First-principles data

formula  symmetry  system  method  remark  result
AlIr  Pm-3m, cubic  H_i migration, no tunneling, under 1 bar of H2, as if the solution stayed dilute and no compound formed  r2SCAN+rVV10 + harmonic transition-state theory on rescaled r2SCAN geometries and vibrations  not checked against measurements; the real crystal is probably full of vacancies, unlike this ideal one  log10 of the permeability in atoms/(m s) (100 °C) -12.3; log10 of the permeability in atoms/(m s) (400 °C) 1.9; log10 of the permeability in atoms/(m s) (800 °C) 8.5
Y substituting for Al at the (10-14) twin boundary in corundum Al2O3  -  charge 0, one solute atom per 0.67 nm²  PBEsol  not checked against measurements; the fracture surfaces are metastable  Rice-Wang change in the work of separation per solute atom (negative if embrittling) (solute at its most stable site on either fracture surface) -1.04 eV
TaC/o-Hf0.5Zr0.5O2/TaC stack in short circuit ((001)-oriented Pca2_1 film, C-terminated (111) electrodes)  -  8 cation planes thick, ordered alloy, rock-salt TaC strained to fit the film, single domain, polarization counted from cubic fluorite, planes counted from the interface that the polarization points away from  r2SCAN+rVV10  not checked against measurements; an electrode reconstructed; an interface reacted  density of states at the Fermi level in cation plane 7 0.0027 per eV per cation; density of states at the Fermi level in cation plane 8 0.034 per eV per cation
gas-phase dissociation MgCl(OEt) → MgCl + OEt  -  -  CCSD(T)//ωB97X-D3(BJ)  not checked against measurements; a structure keeps a stray imaginary mode  bond dissociation energy at 0 K 4.16 eV
gas-phase dissociation Ir(OMe)2 → Ir(OMe) + OCH3  -  -  CCSD(T)//ωB97X-D3(BJ)  not checked against measurements; a ground state's spin is unsure  bond dissociation energy at 0 K 3.73 eV
Hf0.5Zr0.5O2 (Pca2₁) doped with Ce at 25% of the cation sublattice  -  stress-free, one quasi-random Hf12Zr12Ce8O64 cell, uniform polarization reversal through the tetragonal structure  HSE06 on r2SCAN+rVV10 geometries  not checked against measurements  switching barrier 15.8 meV per formula unit
amorphous Ga-Zn oxide (Ga:Zn = 1:1)  -  Zn atom (bonded to 4 O; 2.62 Å from the defect) at interstitial H (charge -1; as H on metal; nearest metals Zn at 1.6 Å, Ga at 2.6 Å, Zn at 2.6 Å, Zn at 3.0 Å and Ga at 3.1 Å)  r2SCAN  such values missed their lab check; a learned potential made the glass; usually not the lowest form at this charge  quadrupole coupling C_Q of ⁶⁷Zn 14.4 MHz; field-gradient asymmetry η 0.67
gas-phase reaction Sb(CF3)Cl2 → SbCl2 + CF3  -  -  a collision-limit estimate on r2SCAN-D4//PBE0-D3(BJ)  not checked against measurements  log10 of an upper bound on the high-pressure rate constant in s⁻¹ (200 °C) -3.3; log10 of an upper bound on the high-pressure rate constant in s⁻¹ (300 °C) 0.6; log10 of an upper bound on the high-pressure rate constant in s⁻¹ (400 °C) 3.3
(N2)_i in a-InGaZnO4 (270 K/ps quench)  -  at a site beside a void where it rests at charge 0 as an N2 molecule, with N bonded to In at 2.62 Å, and N bonded to no metal, Fermi level at the conduction band minimum, against N2 gas  HSE06 (relaxed in HSE06)  a learned potential made the glass; not checked against measurements; without dispersion; one site in one model  formation energy (charge 0) 0.67 eV
the gas-phase dissociative ionization e⁻ + Cu(acac)(PH3) → Cu(PH3)⁺ + acac + 2 e⁻  -  acac: acetylacetonato  r2SCAN-D4//ωB97X-D3(BJ)  not checked against measurements  thermochemical threshold energy at 0 K 10.49 eV
H loss from Mo(N(CH3)2)4* to give Mo(CH3NCH2)(N(CH3)2)3* and H* on Mo(110) in the presence of 9.1 C adatoms per nm²  -  1.75 nm² cell  optB88-vdW//rev-vdW-DF2  the same calculation in rev-vdW-DF2 missed its lab check on clean surfaces' barriers; the layer has a lower arrangement that the search missed; the surface itself rearranges; counts from the reactant's rearranged layer; may include a further rebuilding of the surface; the clean surface's value is doubtful; the clean surface's cell may differ in width  energy of the transition state less that on the clean surface, both relative to the gas -0.26 eV
magnesium oxide  Fm-3m, cubic  primary O recoil, bonded to 6 Mg, 184-atom cell at 0 K, kicked along [-0.24 -0.73 1], 37° from pointing at a bonded neighbour, on a line that passes 0.7 Å from the O atom 2.9 Å ahead, one trajectory after a recoil of 24.8 eV  r2SCAN molecular dynamics  -  potential energy over the perfect crystal's (at 2.6 fs) 1.36 eV; potential energy over the perfect crystal's (at 3.91 fs) 3.20 eV; potential energy over the perfect crystal's (at 5.92 fs) 7.23 eV; potential energy over the perfect crystal's (at 8.86 fs) 11.22 eV; potential energy over the perfect crystal's (at 12.38 fs) 11.84 eV; potential energy over the perfect crystal's (at 18.9 fs) 13.88 eV
gaseous CH3Br  -  10 Pa in 100 Pa of N2  unimolecular rate theory on ωB97M-V//PBE0-D3(BJ)  this method missed its lab check on main-group rates  log10 of an upper bound on the total one-step unimolecular decomposition rate in s⁻¹ (100 °C) -27.1; log10 of an upper bound on the total one-step unimolecular decomposition rate in s⁻¹ (200 °C) -18.9; log10 of an upper bound on the total one-step unimolecular decomposition rate in s⁻¹ (300 °C) -13.5; log10 of an upper bound on the total one-step unimolecular decomposition rate in s⁻¹ (400 °C) -9.8
GaF3(01-12) with one added GaF3 unit  -  reaction Ga(acac)* + F* + Hacac(g) → Ga(acac)2* + HF(g) at the added Ga atom (originally bonded to 6 F), 2.01 nm² cell  r2SCAN+rVV10  not checked against measurements; a state may be metastable  reaction energy of the ligand's uptake -0.76 eV
gaseous NFBr2  -  name: dibromofluoroamine  ωB97X-D3(BJ)  -  Hirshfeld charge on the N atom -0.03 e; Hirshfeld charge on the F atom -0.06 e; Hirshfeld charge on each Br atom 0.05 e
H2PO4⁻-assisted hydrolysis of the Si–N bond in Si(NH2)2(OH)-NHSiH3 (a silicon nitride cluster model) in aqueous solution  -  3 further explicit waters, etchant at 1 mol/L, associative path  ωB97M-V/C-PCM//B3LYP-D4  this method missed its lab check; probably overstates the barrier, as another protonated group would leave first; ωB97M-V's Si-N barriers are far below those from measured etch rates  Gibbs energy barrier at 25 °C (largest rise from the reactants or any minimum reached first) 50.2 kJ/mol; log10 of the Eyring rate per bond in s⁻¹ (25 °C, 1 mol/L of etchant) 4.0
bare (0001) face of ruthenium  -  reaction [C2H3O2]* + HfCl4 → Cl* + [C2H3O2]HfCl3* at a full inhibitor layer of acetic acid (bound by AcOH → C2H3O2* + ½ H2; 7.6 per nm²), 1.57 nm² cell  optB88-vdW//r2SCAN+rVV10  not checked against measurements  transition-state energy (relative to the separated reactants) 1.09 eV; activation barrier (from the adsorbed state) 1.56 eV
wurtzite gallium nitride  P63mc, hexagonal  N interstitial, in its lowest form at each charge  DD-r2SCAN  not checked against measurements  lowest principal value of the elastic dipole (positive if it expands the crystal) (charge +1, Fermi level at the valence band top) 12.7 eV; middle principal value of the elastic dipole (positive if it expands the crystal) (charge +1, Fermi level at the valence band top) 14.3 eV; highest principal value of the elastic dipole (positive if it expands the crystal) (charge +1, Fermi level at the valence band top) 22.7 eV
amorphous In-Ga-Zn oxide (In:Ga:Zn = 1:3:2)  -  In atom (neighbours O at 2.10, 2.19, 2.24, 2.26 and 2.60 Å; nearest metal Ga at 2.99 Å; 2.18 Å from the defect) at an O vacancy holding one H (charge 0; as H on metal; the missing O was bonded to 1 In and 3 Ga; nearest metals Ga at 1.7 Å, In at 2.2 Å, Ga at 2.3 Å, Ga at 2.4 Å and Ga at 3.0 Å)  r2SCAN  a learned potential made the glass; this form is never the stable one in HSE06  net s spin on the atom (in its PAW sphere) 0.053 electrons; net p spin on the atom (in its PAW sphere) 0.051 electrons; net d spin on the atom (in its PAW sphere) 0.012 electrons
lead-doped tetragonal ZrO2 (space group P42/nmc) with Pb on 9.38% of its cation sites and compensating vacancies on 4.69% of its O sites  -  stress-free, one quasi-random Zr29Pb3O61 cell  HSE06 on r2SCAN+rVV10 geometries  not checked against measurements; the tetragonal cell is distorted, and is tetragonal only on average  highest filled level relative to the polar Pca21 phase's (aligned at the anions) 0.23 eV; lowest empty level relative to the polar Pca21 phase's (aligned at the anions) 0.49 eV
the gas-phase reaction NbMeF4 → NbF4 + Me  -  -  ωB97M-V//PBE0-D3(BJ)  not checked against measurements  bond dissociation enthalpy at 298 K 227.3 kJ/mol; Gibbs energy of reaction at 298 K and 1 bar 182 kJ/mol; Gibbs energy of reaction at 500 K and 1 bar 150 kJ/mol; Gibbs energy of reaction at 700 K and 1 bar 118 kJ/mol
osmium  P63/mmc, hexagonal  Cu diffusion by exchange with a vacancy, on Os's site, paired with a vacancy of Os  PBEsol on r2SCAN geometries  the same calculation in r2SCAN missed its lab check on differences between solutes  activation energy of diffusion with equilibrium vacancies 6.04 eV; activation energy of diffusion at a fixed vacancy concentration 2.56 eV
aqueous conversion of [Zn(C3H5O3)(H2O)5]⁺ (octahedral, singlet, ligand bound by 1 carboxyl O, protonated at alcohol O) to [Zn(C3H5O3)(H2O)3]⁺ (trigonal bipyramidal, singlet, ligand bound by 1 alcohol OH and 1 carboxyl O, protonated at coordinated alcohol O)  -  balanced by liquid water; ligand, in any protonation state: L-lactate  ωB97M-V/SMD//B3LYP-D4 with no outer waters  not checked against measurements  standard Gibbs energy change at 25 °C -0.5 kJ/mol
fcc rhodium(111) electrodes sandwiching roughly 20 Å of melt-quenched TaN  -  the lowest in energy of 3 small samples, listed from the bottom up, close-packed rows parallel, the two leads twinned  PBEsol + Landauer transport  the same calculation in r2SCAN missed its lab check on sharp joins of pure metals; a learned potential made the glass  specific resistance 7.88 fΩ m²; mean electron reflection probability 94.5 %; Landauer conductance per area 0.1199 ×10¹⁵ S/m²